Calculated properties

## trigonal Se
DFT (PBEsol) results
bulk modulus: 29 GPa
experimental value: bulk modulus 8.3 GPa (298 K)

## hcp Y, at 4 GPa
DFT (PBE) results
near-Fermi-level density of states (DOS, window half-width ≈ 0.2 eV): 1.915 states/eV per atom
mean Fermi velocity ⟨v_F⟩: 2.601 10⁵ m/s
direction-averaged Drude plasma frequency: 4.317 eV
in-plane Drude plasma frequency: 3.643 eV
Drude plasma energy ħω_p along the c axis: 5.418 eV
⟨ρλ⟩ (orientational average): 9.238 10⁻¹⁶ Ω m²

## MnPt3 (Pm-3m), on the lattice of MnNi3
vdW-DF-cx results
near-Fermi-level density of states (DOS, window half-width ≈ 0.2 eV): 0.799 states/eV per atom
mean Fermi velocity ⟨v_F⟩: 4.294 10⁵ m/s
spin polarization P close to the Fermi level: 44.82 %
maximum local spin moment: 2.981 μ_B
experimental value: unstrained MnPt3 (Cu3Au type, Pm-3m): ordered moment 3.64 μB (for Mn)

## Ce2Pt2CdPb (Cm, monoclinic)
MACE-MPA-0 (machine-learned potential) results
formation energy: -0.73 eV atom⁻¹